yttrium zirconium arsenide YZrAs (I4/mmm, no. 139)
functional: r2SCAN
mean net atomic charge of Y from Bader analysis: 1.48 e
mean net atomic charge of Zr from Bader analysis: 0.58 e
mean net atomic charge of As from Bader analysis: -2.06 e